First-principles data

amorphous 4:2:3 indium-gallium-zinc oxide, O atom (bonded to 2 In and 1 Ga at 1.92 to 2.14 Å), defect-free, melt-quenched sample 2 by r2SCAN with semicore states (remark: such values missed their lab check; a learned potential made the glass) -> ¹⁷O NMR quadrupolar coupling parameter C_Q 6.43 MHz
amorphous In-Ga oxide (In:Ga = 1:2), O atom (bonded to 2 In and 2 Ga; 3.77 Å from the defect) at an O vacancy holding one H (charge -1; as H on metal; the missing O was bonded to 2 In and 2 Ga; nearest metals Ga at 1.9 Å, Ga at 2.4 Å, In at 2.5 Å, In at 2.6 Å and In at 2.7 Å) by HSE06 on r2SCAN geometries (remark: such values missed their lab check; a learned potential made the glass; metals trap two of the electrons, and in HSE06 such forms are almost never as stable as charge +1) -> ¹⁷O NMR quadrupolar coupling parameter C_Q -2.13 MHz
amorphous InGaZnO<sub>4</sub> quenched at 270 K/ps, O atom (bonded to 1 In, 1 Ga and 1 Zn; 3.24 Å from the defect) at interstitial H (charge -1; as H on metal; nearest metals Ga at 1.6 Å, Zn at 3.0 Å, In at 3.0 Å, Zn at 3.1 Å and Ga at 3.2 Å) by r2SCAN (remark: such values missed their lab check; a learned potential made the glass; usually not the lowest form at this charge; includes a lasting rearrangement of the glass) -> ¹⁷O NMR quadrupolar coupling parameter C_Q 4.89 MHz, asymmetry parameter of the nuclear quadrupole interaction 0.44
amorphous 1:3:6 indium-gallium-zinc oxide, O atom (bonded to 1 In and 3 Zn; 3.16 Å from the defect) at an O vacancy (charge +2; the missing O was bonded to 1 In, 1 Ga and 1 Zn; nearest metals Ga at 2.3 Å, Zn at 2.4 Å, In at 2.5 Å, Ga at 2.7 Å and Zn at 3.2 Å) by r2SCAN (remark: such values missed their lab check; a learned potential made the glass) -> ¹⁷O NMR quadrupolar coupling parameter C_Q -2.61 MHz, asymmetry parameter of the nuclear quadrupole interaction 0.59
amorphous 2:1:1 indium-gallium-zinc oxide, O atom (bonded to 2 In and 1 Ga; 2.26 Å from the defect) at an O vacancy (charge +2; the missing O was bonded to 1 In and 2 Ga; nearest metals Ga at 2.3 Å, In at 2.5 Å, Ga at 2.6 Å, In at 3.1 Å and In at 3.6 Å) by HSE06 on r2SCAN geometries (remark: such values missed their lab check; a learned potential made the glass) -> ¹⁷O NMR quadrupolar coupling parameter C_Q 5.84 MHz
non-crystalline In-Zn oxide of metal composition In:Zn = 5:1, O atom (neighbours Zn at 2.00 Å (which has 4 O), In at 2.11 Å (5 O), In at 2.19 Å (5 O), In at 2.40 Å (6 O); 3.39 Å from the defect) at an O vacancy holding one H (charge +1; as H on metal; the missing O was bonded to 4 In and 1 Zn; nearest metals Zn at 1.9 Å, In at 2.4 Å, In at 2.6 Å, In at 2.8 Å and In at 2.8 Å) by HSE06 on r2SCAN geometries (remark: such values missed their lab check; a learned potential made the glass) -> ¹⁷O NMR quadrupolar coupling parameter C_Q -3.69 MHz, asymmetry parameter of the nuclear quadrupole interaction 0.40
amorphous 1:1:2 indium-gallium-zinc oxide, O atom (bonded to 1 In, 2 Ga and 1 Zn; to 1 In and 2 Ga without the defect; 3.40 Å from the defect) at an O vacancy holding one H (charge -1; as H on metal; the missing O was bonded to 1 In, 1 Ga and 2 Zn; nearest metals Zn at 2.1 Å, In at 2.3 Å, Zn at 2.3 Å, Ga at 2.5 Å and Ga at 3.4 Å) by r2SCAN (remark: such values missed their lab check; a learned potential made the glass; metals trap two of the electrons, and in HSE06 such forms are almost never as stable as charge +1; includes a lasting rearrangement of the glass) -> ¹⁷O NMR quadrupolar coupling parameter C_Q 1.87 MHz, asymmetry parameter of the nuclear quadrupole interaction 0.48
amorphous Ga-Zn oxide (Ga:Zn = 1:1), O atom (bonded to 1 Ga and 2 Zn at 1.77 to 2.06 Å), defect-free, quenched sample 2 by HSE06 on r2SCAN geometries (remark: such values missed their lab check; a learned potential made the glass) -> ¹⁷O NMR quadrupolar coupling parameter C_Q -4.57 MHz
amorphous In-Ga-Zn oxide (In:Ga:Zn = 2:2:1), O atom (bonded to 2 In and 1 Ga; 1.78 Å from the defect) at interstitial H (charge -1; as a hydroxyl; nearest metals In at 2.6 Å, In at 2.8 Å, In at 2.9 Å, Ga at 3.0 Å and In at 3.1 Å) by r2SCAN (remark: such values missed their lab check; a learned potential made the glass; the structure isn't a minimum in HSE06; metals trap two of the electrons, and in HSE06 such forms are almost never as stable as charge +1; includes a lasting rearrangement of the glass) -> ¹⁷O NMR quadrupolar coupling parameter C_Q -3.98 MHz, asymmetry parameter of the nuclear quadrupole interaction 0.54
amorphous 1:1:4 indium-gallium-zinc oxide, O atom (bonded to 1 In and 3 Zn; 2.85 Å from the defect) at interstitial H (charge -1; as H on metal; nearest metals Zn at 1.6 Å, Zn at 1.8 Å, In at 2.9 Å, Zn at 3.0 Å and In at 3.3 Å) by r2SCAN (remark: such values missed their lab check; a learned potential made the glass; usually not the lowest form at this charge) -> ¹⁷O NMR quadrupolar coupling parameter C_Q -1.73 MHz, asymmetry parameter of the nuclear quadrupole interaction 0.85
amorphous 1:3:2 indium-gallium-zinc oxide, O atom (bonded to 2 In and 1 Ga; 2.98 Å from the defect) at an O vacancy (charge +2; the missing O was bonded to 1 In, 1 Ga and 1 Zn; nearest metals Zn at 2.4 Å, In at 2.5 Å, Ga at 2.8 Å, Zn at 3.1 Å and Zn at 3.3 Å) by HSE06 on r2SCAN geometries (remark: such values missed their lab check; a learned potential made the glass; the sign means little, as η is near 1) -> ¹⁷O NMR quadrupolar coupling parameter C_Q -5.98 MHz
amorphous 10:1:1 indium-gallium-zinc oxide, O atom (bonded to 4 In; 3.25 Å from the defect) at an O vacancy holding one H (charge -1; as H on metal; the missing O was bonded to 4 In; nearest metals In at 1.7 Å, In at 1.9 Å, In at 2.2 Å, In at 3.1 Å and In at 3.7 Å) by HSE06 on r2SCAN geometries (remark: such values missed their lab check; a learned potential made the glass; it may ionize in a larger cell; metals trap two of the electrons, and in HSE06 such forms are almost never as stable as charge +1) -> ¹⁷O NMR quadrupolar coupling parameter C_Q -2.07 MHz